Calculated properties

formula	system	method	remark	electric quadrupole coupling constant C_Q of the O-17 nucleus [MHz]
a-Ga<sub>2</sub>O<sub>3</sub>	O atom (bonded to 3 Ga at 1.86 to 1.95 Å) (the 3rd highest in coupling of 3 such), defect-free, quenched sample 1	r2SCAN with semicore states	such values missed their lab check; a learned potential made the glass	4.99
amorphous indium gallium zinc oxide with an atomic ratio of In:Ga:Zn = 1:3:2	O atom (bonded to 2 Ga and 2 Zn; 3.96 Å from the defect) at an O vacancy (charge 0; the missing O was bonded to 1 In, 1 Ga and 2 Zn; nearest metals Ga at 1.5 Å, Zn at 1.5 Å, Zn at 2.3 Å, In at 2.7 Å and Ga at 3.4 Å)	HSE06 on r2SCAN geometries	such values missed their lab check; a learned potential made the glass	1.36
low-density non-crystalline InGaZnO<sub>4</sub> (mass density 5.53 g/cm³)	O atom (bonded to 2 In and 1 Zn; 3.48 Å from the defect) at interstitial H (charge +1; as a hydroxyl; nearest metals Zn at 2.4 Å, In at 2.6 Å, In at 2.7 Å, Ga at 2.9 Å and In at 3.4 Å)	LAK on r2SCAN geometries	such values missed their lab check; a learned potential made the glass; includes a lasting rearrangement of the glass	4.81
amorphous indium gallium oxide with an atomic In:Ga ratio of 3:1	O atom (bonded to 4 In; 3.71 Å from the defect) at an O vacancy holding one H (charge +1; as H on metal; the missing O was bonded to 3 In and 1 Ga; nearest metals Ga at 1.7 Å, In at 2.2 Å, In at 2.5 Å, Ga at 3.3 Å and In at 3.4 Å)	HSE06 on r2SCAN geometries	such values missed their lab check; a learned potential made the glass	-2.64